Calculated properties

DFT-r2SCAN predicts that KAt (P63/mmc) has a volume of 60.2 Å³/atom. PET-OMat-S (machine-learned potential) gives Sc2Hf2CoIrCu2 (P-4m2) an energy of formation of -0.47 eV/atom. vdW-DF2 gives ordered AlSeBr0.25Cl0.25I0.5 (P1) an energy of formation of -1.14 eV/atom. MACE-MPA-0 (machine-learned potential) predicts that CoNi2Cu2 (Imm2) has a lowest optical phonon at the zone centre (negative if imaginary) of 105.9 cm⁻¹.